DFT results

an adlayer of CH2CHCH2 on Si-terminated MnP-type RhSi(011) (axes b < a < c), 1.58 nm² cell / rev-vdW-DF2 (remark: a forced packing, past saturation) / work function at a coverage of 8.2 per nm² 4.19 eV / mean net charge per adsorbate from Bader analysis, coverage 8.2 per nm² -0.48 e
unimolecular decomposition of HOCl(g) to ClO(g) and H(g) / B2GP-PLYP-D3(BJ)//ωB97X-D3(BJ) (remark: not checked against measurements) / bond dissociation energy D_0 3.95 eV
amorphous InGaZnO4 of low density (5.53 g/cm³), In atom (with a share of the trapped electrons; neighbours O at 2.13, 2.19, 2.20 and 2.31 Å; nearest metal Zn at 2.52 Å; 3.7 Å from the defect) at an O vacancy holding one H (charge -1; as H on metal; the missing O was bonded to 1 In, 2 Ga and 1 Zn; nearest metals Ga at 1.8 Å, In at 2.5 Å, Ga at 2.5 Å, Zn at 2.7 Å and Zn at 2.9 Å) / LAK ΔSCF on r2SCAN geometries (remark: not checked against measurements; a learned potential made the glass; it may ionize in a larger cell; metals trap two of the electrons, and in HSE06 such forms are almost never as stable as charge +1; includes a lasting rearrangement of the glass; without the cell's charged background, about 0.2 eV higher per unit of positive charge) / In 3d XPS binding energy shift vs. the mean over In atoms in the defect-free film -1.24 eV
OH-terminated amorphous SiO2 (4.1 OH nm⁻²), reaction [C2H3O2]* + MoOCl4 → Cl* + [C2H3O2]MoOCl3 at a full inhibitor layer of acetic acid (bound by AcOH + OH* → C2H3O2* + H2O; 3.4 per nm²), simulation cell cross-section 1.45 nm² / HSE06-D3(BJ)//r2SCAN+rVV10 (remark: not checked against measurements; one patch of a glass that a learned potential made; the slab has a lower form) / energy of the adsorbed products relative to the separated reactants -0.30 eV / net reaction energy with reactants and products at infinite separation 0.20 eV
an isolated pair of neutral P and Mn atoms, lowest electronic state found, positive if the Mn end is positive / scalar-relativistic r2SCAN / dipole moment with the atoms 1.8 Å apart 3.14 D / dipole moment with the atoms 2 Å apart 3.76 D
gaseous Al2Cl6 in the saturated vapor over solid AlCl3, layered structure, space group C2/m, 2 formula units per primitive cell / rev-vdW-DF2 (remark: this method missed its lab check on differences between like compounds; melting and decomposition are ignored; this functional's sublimation energies depend on the pseudopotentials) / molar fraction at a saturation vapour pressure of 1 Torr 0.99
hydroxylated monoclinic HfO2(-111) at 2.3 terminal and 2.3 bridging OH per 100 Å², after adsorbing 6.1 HF per 100 Å², removal of one surface atom as H2O(g), 1.31 nm^2 surface supercell / r2SCAN+rVV10 (remark: not checked against measurements; a rebuilt layer, which a real surface needn't reach; an upper bound) / energy of removal at the most favourable site found, using surface ligands where any are needed 0.76 eV
OH-terminated amorphous TiO2 (4.1 OH nm⁻²), reaction O-H* + HfCp2Cl2 → O-Hf(C5H5)Cl2* + CpH (with further changes of bonds; HfCp2Cl2 = dichlorobis(cyclopentadienyl)hafnium), surface cell area 1.46 nm², p = 10 Pa / transition-state theory on rev-vdW-DF2//r2SCAN+rVV10 (remark: this method missed its lab check on sticking probabilities; one patch of a glass that a learned potential made; other bonds change too; with estimated vibrations) / log10(net TOF / s⁻¹) at 150 °C, without competing reactions 2.5 / log10(net TOF / s⁻¹) at 250 °C, without competing reactions 1.6 / log10(net TOF / s⁻¹) at 350 °C, without competing reactions 0.9 / log10(net TOF / s⁻¹) at 450 °C, without competing reactions 0.5
Al2O3 on Si(001), model's 2 Si atoms bonded to three Si and one O in the Si in a stack / PBEsol on HSE06 geometries (remark: atoms' shifts narrowly missed their lab check; one small model of the interface; the frozen core made Si's shifts 12% too large in test molecules) / ⟨ΔEB⟩ of Si 2p (initial state, zero at the mean line inside the Si) 0.47 eV / min. initial-state Si 2p CLS (vs. Si interior average) 0.41 eV / initial-state Si 2p binding energy shift (maximum value, zero at the mean line inside the Si) 0.53 eV
InGaZnO4 (R3m) with Sn on 11.1% of the In sites (1.4×10²¹ cm⁻³), crystal with Ga and Zn in separate layers, periodic array of neutral dopants, at the undoped r2SCAN lattice / DFT-r2SCAN (remark: not checked against measurements) / mean linear eigenstrain of the cell 0.151 % / relative change in lattice parameter c on relaxing the cell 0.303 % / stress-free strain perpendicular to c 0.075 % / linear lattice dilation per unit dopant density 1.11 Å^3 / calculated lattice-strain component of ΔEg upon doping -0.021 eV
NH2/H-terminated Si(100)-(2×1) (one of each per dimer, all NH2 on the same side of the dimer row), reaction N-H* + BCl3 → N-BCl2* + HCl (first ligand exchange), slab area 1.18 nm² per cell / rev-vdW-DF2//r2SCAN+rVV10 (remark: r2SCAN+rVV10 missed its lab check on barriers) / energy barrier relative to the adsorbed reactants 0.31 eV / TS energy relative to isolated reactants -1.17 eV / reverse barrier (from an intermediate) 0.37 eV / effective barrier with desorption included (largest climb from any state to a later one along the reaction path) 0.90 eV
hydroxylated ZrO2 (monoclinic) (001), 7.5 bridging OH/nm^2, reaction O-H* + O-Hf(NEtMe)3* → (O)2Hf(NEtMe)2* + HNEtMe (later ligand exchange; following O-H* + Hf(NEtMe)4 → O-Hf(NEtMe)3* + HNEtMe; the grafted Hf is bonded to two O and one OH of the surface), periodic surface cell, 1.07 nm² / r2SCAN+rVV10 (remark: not checked against measurements) / reaction energy to the separated products 0.46 eV / reaction energy to the separated products at the best site found 0.38 eV / reaction energy to the adsorbed products, before desorption -0.89 eV / energy of desorption of the gaseous product 1.35 eV